{"compound": "orthorhombic Y-Pd compound YPd", "space_group": "Cmcm, orthorhombic", "system": "(001) single crystal, in-plane transport perpendicular to [100], fully diffuse surface scattering (p = 0)", "method": "r²SCAN + a Boltzmann size-effect model", "remark": "not checked against measurements; its bulk resistivity comes from a calculation that missed its lab check", "thin-film resistivity at 295 K (5 nm thick) [μΩ cm]": 62.9, "thin-film resistivity at 295 K (10 nm thick) [μΩ cm]": 45.5, "thin-film resistivity at 295 K (20 nm thick) [μΩ cm]": 35.8}
{"compound": "cubic Li-Ru-In compound LiRuIn2", "space_group": "Fm-3m, cubic", "system": "single-crystalline, specularity parameter p = 0, average over crystal orientations", "method": "r²SCAN + a Boltzmann size-effect model", "remark": "not checked against measurements; its bulk resistivity comes from a calculation that missed its lab check", "thin-film resistivity at 295 K (5 nm thick) [μΩ cm]": 20.7, "thin-film resistivity at 295 K (10 nm thick) [μΩ cm]": 16.0, "thin-film resistivity at 295 K (20 nm thick) [μΩ cm]": 13.5, "thin-film resistivity at 295 K (50 nm thick) [μΩ cm]": 12.1}
{"compound": "tetragonal Ti-Rh compound Ti2Rh", "space_group": "I4/mmm, tetragonal", "system": "single-crystalline, specularity parameter p = 0, average over crystal orientations", "method": "PBEsol + a Boltzmann size-effect model", "remark": "not checked against measurements; its bulk resistivity comes from a calculation that missed its lab check", "thin-film resistivity at 295 K (5 nm thick) [μΩ cm]": 24.1, "thin-film resistivity at 295 K (10 nm thick) [μΩ cm]": 17.4, "thin-film resistivity at 295 K (20 nm thick) [μΩ cm]": 13.7, "thin-film resistivity at 295 K (50 nm thick) [μΩ cm]": 11.5}
{"compound": "Ni2B", "space_group": "I4/mcm", "system": "(001) top surface, current in that plane and perpendicular to [100], single crystal with fully diffuse surfaces", "method": "r²SCAN + a Boltzmann size-effect model", "remark": "not checked against measurements; its bulk resistivity comes from a calculation that missed its lab check", "thin-film resistivity at 295 K (5 nm thick) [μΩ cm]": 15.9, "thin-film resistivity at 295 K (10 nm thick) [μΩ cm]": 13.2, "thin-film resistivity at 295 K (20 nm thick) [μΩ cm]": 11.4}
{"compound": "eta2-AlCu", "space_group": "C2/m, monoclinic", "system": "J ∥ [001] on (010), single crystal, Fuchs-Sondheimer-type diffuse surfaces with p = 0", "method": "r²SCAN + a Boltzmann size-effect model", "remark": "not checked against measurements; its bulk resistivity comes from a calculation that missed its lab check", "thin-film resistivity at 295 K (5 nm thick) [μΩ cm]": 10.8, "thin-film resistivity at 295 K (10 nm thick) [μΩ cm]": 8.18, "thin-film resistivity at 295 K (20 nm thick) [μΩ cm]": 6.52}
{"compound": "B20 rhodium silicide", "space_group": "P213, cubic", "system": "single-crystalline, specularity parameter p = 0, average over crystal orientations", "method": "r²SCAN + a Boltzmann size-effect model", "remark": "not checked against measurements; its bulk resistivity comes from a calculation that missed its lab check; leaves out conduction by topological surface states", "thin-film resistivity at 295 K (5 nm thick) [μΩ cm]": 143, "thin-film resistivity at 295 K (10 nm thick) [μΩ cm]": 106, "thin-film resistivity at 295 K (20 nm thick) [μΩ cm]": 85.7, "thin-film resistivity at 295 K (50 nm thick) [μΩ cm]": 72.5}
{"compound": "orthorhombic Cu-Al compound Cu3Al", "space_group": "Pmmn, orthorhombic", "system": "upper face (111), I parallel to the (111) plane and ⊥ [10-1], single grain, diffuse surfaces (p = 0), lattice parameters with a less than b", "method": "r²SCAN + a Boltzmann size-effect model", "remark": "not checked against measurements; its bulk resistivity comes from a calculation that missed its lab check", "thin-film resistivity at 295 K (5 nm thick) [μΩ cm]": 13.4, "thin-film resistivity at 295 K (10 nm thick) [μΩ cm]": 9.39, "thin-film resistivity at 295 K (20 nm thick) [μΩ cm]": 7.16}
{"compound": "orthorhombic titanium boride (Ti3B4)", "space_group": "Immm, orthorhombic", "system": "(111) single crystal, in-plane transport perpendicular to [1-10], fully diffuse surface scattering (p = 0)", "method": "r²SCAN + a Boltzmann size-effect model", "remark": "not checked against measurements; its bulk resistivity comes from a calculation that missed its lab check", "thin-film resistivity at 295 K (5 nm thick) [μΩ cm]": 43.8, "thin-film resistivity at 295 K (10 nm thick) [μΩ cm]": 31.8, "thin-film resistivity at 295 K (20 nm thick) [μΩ cm]": 25.3}
{"compound": "ZrIr", "space_group": "Cmcm", "system": "(001) top surface, current along [100], single crystal with fully diffuse surfaces", "method": "r²SCAN + a Boltzmann size-effect model", "remark": "not checked against measurements; its bulk resistivity comes from a calculation that missed its lab check", "thin-film resistivity at 295 K (5 nm thick) [μΩ cm]": 11.8, "thin-film resistivity at 295 K (10 nm thick) [μΩ cm]": 9.84, "thin-film resistivity at 295 K (20 nm thick) [μΩ cm]": 8.64}
{"compound": "cubic Li-Pt compound LiPt7", "space_group": "Fm-3m, cubic", "system": "J ∥ [10-1] on (111), single crystal, Fuchs-Sondheimer-type diffuse surfaces with p = 0", "method": "r²SCAN + a Boltzmann size-effect model", "remark": "not checked against measurements; its bulk resistivity comes from a calculation that missed its lab check", "thin-film resistivity at 295 K (5 nm thick) [μΩ cm]": 14.7, "thin-film resistivity at 295 K (10 nm thick) [μΩ cm]": 13.0, "thin-film resistivity at 295 K (20 nm thick) [μΩ cm]": 12.1}
{"compound": "tetragonal calcium rhodium germanide (CaRh2Ge2)", "space_group": "I4/mmm, tetragonal", "system": "single-crystalline, specularity parameter p = 0, average over crystal orientations", "method": "r²SCAN + a Boltzmann size-effect model", "remark": "not checked against measurements; its bulk resistivity comes from a calculation that missed its lab check", "thin-film resistivity at 295 K (5 nm thick) [μΩ cm]": 32.0, "thin-film resistivity at 295 K (10 nm thick) [μΩ cm]": 23.5, "thin-film resistivity at 295 K (20 nm thick) [μΩ cm]": 18.7, "thin-film resistivity at 295 K (50 nm thick) [μΩ cm]": 15.8}
{"compound": "hexagonal yttrium nickel boride (YNi4B)", "space_group": "P6/mmm, hexagonal", "system": "J ∥ [11-20] on (0001), single crystal, Fuchs-Sondheimer-type diffuse surfaces with p = 0", "method": "r²SCAN + a Boltzmann size-effect model", "remark": "not checked against measurements; its bulk resistivity comes from a calculation that missed its lab check", "thin-film resistivity at 295 K (5 nm thick) [μΩ cm]": 45.0, "thin-film resistivity at 295 K (10 nm thick) [μΩ cm]": 37.2, "thin-film resistivity at 295 K (20 nm thick) [μΩ cm]": 32.9}
{"compound": "Ti3AlC2", "space_group": "P63/mmc", "system": "(11-20) top surface, current in that plane and perpendicular to [1-100], single crystal with fully diffuse surfaces", "method": "r²SCAN + a Boltzmann size-effect model", "remark": "not checked against measurements; its bulk resistivity comes from a calculation that missed its lab check", "thin-film resistivity at 295 K (5 nm thick) [μΩ cm]": 139, "thin-film resistivity at 295 K (10 nm thick) [μΩ cm]": 105, "thin-film resistivity at 295 K (20 nm thick) [μΩ cm]": 85.4}
{"compound": "tetragonal Au-Be compound Au2Be", "space_group": "I4/mmm, tetragonal", "system": "(110) single crystal, in-plane transport perpendicular to [1-10], fully diffuse surface scattering (p = 0)", "method": "r²SCAN + a Boltzmann size-effect model", "remark": "not checked against measurements; its bulk resistivity comes from a calculation that missed its lab check", "thin-film resistivity at 295 K (5 nm thick) [μΩ cm]": 14.1, "thin-film resistivity at 295 K (10 nm thick) [μΩ cm]": 11.4, "thin-film resistivity at 295 K (20 nm thick) [μΩ cm]": 9.82}
{"compound": "CaNiN", "space_group": "P42/mmc", "system": "(101) top surface, current in that plane and perpendicular to [010], single crystal with fully diffuse surfaces", "method": "r²SCAN + a Boltzmann size-effect model", "remark": "not checked against measurements; its bulk resistivity comes from a calculation that missed its lab check", "thin-film resistivity at 295 K (5 nm thick) [μΩ cm]": 371, "thin-film resistivity at 295 K (10 nm thick) [μΩ cm]": 245, "thin-film resistivity at 295 K (20 nm thick) [μΩ cm]": 173}
{"compound": "CrB-type niobium monoboride", "space_group": "Cmcm, orthorhombic", "system": "single-crystalline, specularity parameter p = 0, average over crystal orientations", "method": "PBEsol + a Boltzmann size-effect model", "remark": "not checked against measurements; its bulk resistivity comes from a calculation that missed its lab check", "thin-film resistivity at 295 K (5 nm thick) [μΩ cm]": 22.2, "thin-film resistivity at 295 K (10 nm thick) [μΩ cm]": 16.0, "thin-film resistivity at 295 K (20 nm thick) [μΩ cm]": 12.5, "thin-film resistivity at 295 K (50 nm thick) [μΩ cm]": 10.3}
{"compound": "tetragonal strontium silver silicide (SrAg2Si2)", "space_group": "I4/mmm, tetragonal", "system": "single-crystalline, specularity parameter p = 0, average over crystal orientations", "method": "PBEsol + a Boltzmann size-effect model", "remark": "not checked against measurements; its bulk resistivity comes from a calculation that missed its lab check", "thin-film resistivity at 295 K (5 nm thick) [μΩ cm]": 23.4, "thin-film resistivity at 295 K (10 nm thick) [μΩ cm]": 16.8, "thin-film resistivity at 295 K (20 nm thick) [μΩ cm]": 13.1, "thin-film resistivity at 295 K (50 nm thick) [μΩ cm]": 10.8}
{"compound": "FeB-type HfSi", "space_group": "Pnma", "system": "(101) top surface, current in that plane and perpendicular to [010], single crystal with fully diffuse surfaces", "method": "r²SCAN + a Boltzmann size-effect model", "remark": "not checked against measurements; its bulk resistivity comes from a calculation that missed its lab check", "thin-film resistivity at 295 K (5 nm thick) [μΩ cm]": 48.6, "thin-film resistivity at 295 K (10 nm thick) [μΩ cm]": 34.5, "thin-film resistivity at 295 K (20 nm thick) [μΩ cm]": 26.6}
{"compound": "Al5W", "space_group": "P6322", "system": "(0001) top surface, current along [11-20], single crystal with fully diffuse surfaces", "method": "r²SCAN + a Boltzmann size-effect model", "remark": "not checked against measurements; its bulk resistivity comes from a calculation that missed its lab check", "thin-film resistivity at 295 K (5 nm thick) [μΩ cm]": 29.1, "thin-film resistivity at 295 K (10 nm thick) [μΩ cm]": 20.2, "thin-film resistivity at 295 K (20 nm thick) [μΩ cm]": 15.2}
{"compound": "hexagonal titanium aluminum nitride (Ti2AlN)", "space_group": "P63/mmc, hexagonal", "system": "single-crystalline, specularity parameter p = 0, average over crystal orientations", "method": "r²SCAN + a Boltzmann size-effect model", "remark": "not checked against measurements; its bulk resistivity comes from a calculation that missed its lab check", "thin-film resistivity at 295 K (5 nm thick) [μΩ cm]": 32.2, "thin-film resistivity at 295 K (10 nm thick) [μΩ cm]": 25.3, "thin-film resistivity at 295 K (20 nm thick) [μΩ cm]": 21.7, "thin-film resistivity at 295 K (50 nm thick) [μΩ cm]": 19.6}
{"compound": "L10 ZnPt", "space_group": "P4/mmm, tetragonal", "system": "single-crystalline, specularity parameter p = 0, average over crystal orientations", "method": "r²SCAN with spin–orbit coupling + a Boltzmann size-effect model", "remark": "not checked against measurements; its bulk resistivity comes from a calculation that missed its lab check", "thin-film resistivity at 295 K (5 nm thick) [μΩ cm]": 13.4, "thin-film resistivity at 295 K (10 nm thick) [μΩ cm]": 8.95, "thin-film resistivity at 295 K (20 nm thick) [μΩ cm]": 6.44, "thin-film resistivity at 295 K (50 nm thick) [μΩ cm]": 4.75}
{"compound": "ScNi2In", "space_group": "Fm-3m", "system": "(001) top surface, current in that plane and perpendicular to [110], single crystal with fully diffuse surfaces", "method": "r²SCAN + a Boltzmann size-effect model", "remark": "not checked against measurements; its bulk resistivity comes from a calculation that missed its lab check", "thin-film resistivity at 295 K (5 nm thick) [μΩ cm]": 21.1, "thin-film resistivity at 295 K (10 nm thick) [μΩ cm]": 18.0, "thin-film resistivity at 295 K (20 nm thick) [μΩ cm]": 16.3}
{"compound": "tetragonal Mg-Al compound MgAl2", "space_group": "I41/amd, tetragonal", "system": "J ∥ [1-10] on (110), single crystal, Fuchs-Sondheimer-type diffuse surfaces with p = 0", "method": "r²SCAN + a Boltzmann size-effect model", "remark": "not checked against measurements; its bulk resistivity comes from a calculation that missed its lab check", "thin-film resistivity at 295 K (5 nm thick) [μΩ cm]": 13.1, "thin-film resistivity at 295 K (10 nm thick) [μΩ cm]": 9.42, "thin-film resistivity at 295 K (20 nm thick) [μΩ cm]": 7.36}
{"compound": "Nb2AlC MAX phase", "space_group": "P63/mmc", "system": "(11-20) top surface, current in that plane and perpendicular to [1-100], single crystal with fully diffuse surfaces", "method": "r²SCAN + a Boltzmann size-effect model", "remark": "not checked against measurements; its bulk resistivity comes from a calculation that missed its lab check", "thin-film resistivity at 295 K (5 nm thick) [μΩ cm]": 107, "thin-film resistivity at 295 K (10 nm thick) [μΩ cm]": 83.7, "thin-film resistivity at 295 K (20 nm thick) [μΩ cm]": 71.1}